crystal  space group  case  theory  result
HfZrTi$_{2}$O$_{8}$  I$\bar{4}$m2, tetragonal  (100)-oriented surface, 6.8 Å thin film  PET-OMat-S (machine-learned potential)  γ$_{surf}$ 0.7 J/m2
BaSr2Ti3O9  P3m1  -  MACE-MPA-0 (machine-learned potential)  B$_{0}$ 121 GPa
TiBiRu2O6  R3  -  DFT (PBE)  D(E) averaged from about 0.4 eV below to about 0.4 eV above E$_{F}$ 0.468 states/eV per atom
GaIn$_{3}$O$_{6}$  R3, rhombohedral  neutral In vacancy (site 1 of 3), 40-atom supercell, referenced to the pure elements  DFT (PBEsol)  E$_{f}$ 8.7 eV
AlInPO$_{5}$  P1, triclinic  -  SevenNet-l3i5+D3(BJ) (machine-learned potential)  B$_{0}$ 66 GPa
In$_{2}$Ga$_{2}$As$_{3}$Sb  Pm, monoclinic  neutral As antisite on the Ga site (next to 4 As), 32-atom supercell, referenced to the pure elements  DFT (PBE)  E$_{f}$ 1.5 eV
CdNiO$_{2}$  P3m1, trigonal  (11$\bar{2}$0)-oriented surface, 9.8 Å thin film  DFT-LDA  γ$_{surf}$ 0.6 J/m2
Cu2Al3  I4/mmm  (101) surface, 10.9 Å film  DFT-LDA  D(E) averaged from about 0.2 eV below to about 0.2 eV above E$_{F}$ 0.403 states/eV per atom